Simulation summary

Q: What does PBE give for Hf$_2$SrSnO$_6$ (Amm2, no. 38)?
A: The density is 7.535 g cm⁻³, the average nearest-neighbor distance ⟨d$_{NN}$⟩ is 2.116 Å, the a-axis length is 8.280 Å, the unit cell dimension b is 5.863 Å, the lattice parameter c is 5.986 Å and the Sn-site bond length averaged over the 12 nearest neighbours is 2.971 Å.

Task: estimate the rev-vdW-DF2 result for AlB$_2$P$_3$ (Cmcm, no. 63).
Answer: density 2.189 g cm⁻³, average nearest-neighbor distance ⟨d$_{NN}$⟩ 1.919 Å, a-axis length 3.384 Å, unit cell dimension b 18.33 Å, lattice parameter c 6.925 Å and average first-shell bond length around the P site 1.892 Å

Task: estimate the PBE result for ordered Ba$_{0.5}$Ca$_{0.5}$TiO$_3$ (P4mm, no. 99).
Answer: density 4.699 g cm⁻³, average nearest-neighbor distance ⟨d$_{NN}$⟩ 2.027 Å, a-axis length 5.545 Å and Ca-site bond length averaged over the 12 nearest neighbours 2.841 Å

Q: What does PBEsol give for B$_3$NPAs (P3m1, no. 156)?
A: The density is 4.054 g cm⁻³, the average nearest-neighbor distance ⟨d$_{NN}$⟩ is 1.790 Å, the a-axis length is 3.091 Å, the lattice parameter c is 7.542 Å and the average first-shell bond length around the B site is 1.869 Å.